First-principles data

compound, functional, remark, result
amorphous Ge38Si20Te23.1Se18.9, hybrid DFT (HSE06), a learned potential made the glass, theoretical gap without tail states 1.54 eV
a-Al0.7Zr0.24Si0.06O0.66N0.66, r²SCAN+rVV10, a learned potential made the glass, density 3.883 g/cm³; Young's modulus 183 GPa; mean coordination of the cations 4.66; mean bond length 1.942 Å; formation energy -2.30 eV/atom